Computed values

Zr3PtC [Cmcm], (011) surface / the study of adsorption in HSE06 (starting from r2SCAN's structures) / adsorption energy of CO by HSE06 -2.87 eV
(100)-oriented YCuTe2 surface [P2/m] / the study of adsorption in HSE06 (starting from r2SCAN's structures) / adsorption energy of CO by HSE06 -0.44 eV
(110)-oriented LiAgGa2Te4 surface [I-4] / the study of adsorption in HSE06 (starting from r2SCAN's structures) / adsorption energy of CO by HSE06 -0.34 eV
(100)-oriented ScHf6N8 surface [Fm-3m] / the study of adsorption in HSE06 (starting from r2SCAN's structures) / adsorption energy of CO by HSE06 -1.462 eV